| Compound | Symmetry | Method | Remark | Elastic stiffness c11 [GPa] | Elastic stiffness c12 [GPa] | Elastic stiffness c13 [GPa] | Elastic stiffness c33 [GPa] | Elastic stiffness c44 [GPa] |
|---|---|---|---|---|---|---|---|---|
| PbCdSSe | P3m1 | PET-MAD-S 1.6 (machine-learned potential) | - | 46.83 | 31.88 | 33.16 | 56.55 | -43.60 |
| RuMg | P4/mmm | PET-OMAD-S (machine-learned potential) | doubtful: the cell is unstable against strain in DFT | 152.9 | 214.4 | 90.62 | 223.0 | 72.51 |